DFT results

Task: estimate the ωB97X-D3(BJ) result for gaseous Ir(CH3)(chd) (chd: 1,3-cyclohexadiene).
Answer: permanent dipole moment 1.82 D

Q: What does scalar-relativistic r2SCAN give for a pair of neutral Sb and Ta atoms in vacuum (lowest electronic state found, positive if the Ta end is positive)?
A: The dipole moment at a separation of 0.9 Å is 4.97 D, the dipole moment at a separation of 1 Å is 4.76 D, the dipole moment at a separation of 1.1 Å is 1.71 D, the dipole moment at a separation of 1.2 Å is 1.67 D, the dipole moment at a separation of 1.3 Å is 0.08 D and the dipole moment at a separation of 1.4 Å is -0.17 D.

Q: What does ωB97X-D3(BJ) give for gaseous RhH2Cl3 (remark: a species has a lower, rearranged form)?
A: The permanent dipole moment is 2.30 D.

Task: estimate the ωB97X-D3(BJ) result for gaseous SiHCl2SiCl3.
Answer: permanent dipole moment 0.90 D

Task: estimate the scalar-relativistic r2SCAN result for an isolated pair of neutral N and Ne atoms (lowest electronic state found, positive if the Ne end is positive).
Answer: dipole moment at a separation of 2.2 Å 0.23 D, dipole moment at a separation of 2.4 Å 0.12 D and dipole moment at a separation of 2.6 Å 0.06 D

Task: estimate the rev-vdW-DF2 result for gaseous Cu(C11H19O2)(C8H18Si2) (C11H19O2 has SMILES CC(C)CC(=O)C=C([O-])C(C)(C)C, C8H18Si2 has SMILES C[Si](C)(C)C#C[Si](C)(C)C) (from the crystal with space group P21/c, 4 formula units per primitive cell).
Answer: total dipole moment 0.25 D, minimum harmonic wave number 10 cm^-1, average length of the Cu–O bonds 1.927 Å and average length of the Cu–C bonds 1.958 Å

Task: estimate the ωB97M-V without VV10//ωB97X-D3(BJ) result for gaseous Zr(MeCp) (name: (methylcyclopentadienyl)zirconium) (remark: a ground state's spin is unsure).
Answer: total dipole moment 1.30 D

Task: estimate the PBE0-D3(BJ) result for gaseous Ga(OEt)3.
Answer: permanent dipole moment 0.41 D, HOMO level -7.79 eV, calculated HOMO-LUMO energy gap 7.15 eV, zero-point energy (ZPE) 554.2 kJ mol⁻¹, standard absolute molar entropy, 298 K 499 J/(mol K) and harmonic frequency of the strongest IR band 1134 cm^-1

Task: estimate the PBE0-D3(BJ) result for gaseous CH3CH2C(O)CHCHCCH.
Answer: permanent electric dipole moment 2.67 D, HOMO energy -7.41 eV, calculated HOMO–LUMO energy gap 5.16 eV, zero-point energy (ZPE) 335.2 kJ mol⁻¹ and S⦵ at 298 K 383 J/(mol K)

Task: estimate the PBE0-D3(BJ) result for gaseous Ca(OiPr)2.
Answer: permanent dipole moment 0.70 D, HOMO level -6.55 eV, calculated HOMO-LUMO energy gap 5.25 eV, zero-point energy (ZPE) 509.3 kJ mol⁻¹, standard absolute molar entropy, 298 K 489 J/(mol K) and harmonic frequency of the strongest IR band 1215 cm^-1

Q: What does PBE0-D3(BJ) give for gaseous BiCl2(NMe2)?
A: The permanent dipole moment is 3.68 D, the HOMO level is -6.82 eV, the calculated HOMO-LUMO energy gap is 5.00 eV, the zero-point energy (ZPE) is 219.4 kJ mol⁻¹, the standard absolute molar entropy, 298 K is 419 J/(mol K) and the harmonic frequency of the strongest IR band is 963 cm^-1.

Task: estimate the rev-vdW-DF2 result for gaseous Al(C3H9As)Cl3 (C3H9As has SMILES C[As](C)C) (from the crystal with space group P21/m, 2 formula units per primitive cell, hypothetical packing copied from the Ga analogue).
Answer: total dipole moment 7.34 D, minimum harmonic wave number 19 cm^-1, average length of the Al–Cl bonds 2.126 Å and average length of the Al–As bonds 2.517 Å